Within HSE, MoSi2-type Au₂Al is found to have a density of states within about 0.4 eV of the Fermi level of 0.195 states/eV per atom.